Calculated properties

Formula & Space group & System & Functional & Computed Eg [eV] & measured \\
\hline
AuSnBi & P3m1 & (11-20) surface, 6.3 Å film & HSE06 hybrid DFT & 0.00 & - \\
cubic Cr₃Pd & Pm-3n & - & MS1 & 0.00 & - \\
orthorhombic RhW & Pmma & - & r2SCAN+rVV10 & 0.00 & RhW (phase not stated): band gap 0 eV (a metal, no gap) \\
NiCuIn4 & P4/mmm & (101) surface, 10.7 Å film & DFT-LDA & 0.00 & - \\
orthorhombic CuHfSi₄Zr (001) & Cmcm & 9.1-Å-thick slab & HISS & 0.00 & - \\
CaCu2Ge & P63/mmc & - & HSEsol & 0.00 & - \\
hexagonal CdS₂SeZn₂ (10-10) & P6₃mc & 10.3-Å-thick slab & DFT (PBEsol) & 1.63 & - \\
monoclinic In₃La₃Rh₂ (010) & C2/m & 11.9-Å-thick slab & HSEsol & 0.00 & - \\
AlTiSiN & P63mc & (11-20) surface, 5.7 Å film & DFT (PBEsol) & 0.00 & - \\
CsLiCu2Br4 & I222 & - & DD-RSH-CAM & 5.84 & - \\
tetragonal O₄SnZr & I4₁md & - & TASK & 4.04 & - \\
MgIr2 & P63/mmc & - & r2SCAN meta-GGA & 0.00 & - \\
monoclinic O₂S₂SnSr₂ (010) & C2/m & 5.7-Å-thick slab & HSE06 hybrid DFT & 2.53 & - \\
tetragonal BaNa₂Se₄Si (100) & I-42m & 7.4-Å-thick slab & HSE06 hybrid DFT & 3.19 & - \\
GeMoPt₂Si₂ & - & (010) surface slab, thickness: approx. 9 Å, indexing: ordered cell, substitution: Sn for outermost Si & DFT-LDA & 0.00 & - \\
MgNb2Rh3 & P4/mmm & (110) surface, 8.3 Å film & BEEF-vdW & 0.00 & - \\
tetragonal CsCuNa₂S₂ (100) & I4/mmm & 9.9-Å-thick slab & DFT (PBEsol) & 1.48 & - \\
monoclinic ordered BaMg₀.₅Zn₀.₅Ge & C2/m & - & r2SCAN meta-GGA & 0.00 & - \\
monoclinic AlCa₂Zn₃ (010) & Cm & 4.5-Å-thick slab & HSE06 hybrid DFT & 0.00 & - \\
tetragonal CrNa₂O₄ & I-42m & - & HSE06 hybrid DFT & 4.65 & - \\
YRh2GaSi & P4/nmm & (100) surface, 8.1 Å film & r2SCAN meta-GGA & 0.00 & - \\
tetragonal Ca₃CuN₂O (110) & P4/mmm & 7.4-Å-thick slab & r2SCAN+rVV10 & 0.00 & - \\
monoclinic CaClO₂Y (010) & C2/m & 7.9-Å-thick slab & HISS & 5.53 & - \\
orthorhombic LaLuNi₂Sn & Cmmm & - & r2SCAN meta-GGA & 0.00 & - \\